* IrOCl (P3m1): HSE06+D3 highest zone-centre vibration of the computed cell 511.8 cm⁻¹
* ZnCaBr2 (R-3m): PET-OMAD-S (machine-learned potential) elastic constant C11 20.47 GPa, elastic constant C12 4.15 GPa, elastic constant C13 0.89 GPa, elastic constant C33 10.67 GPa, elastic constant C44 -0.17 GPa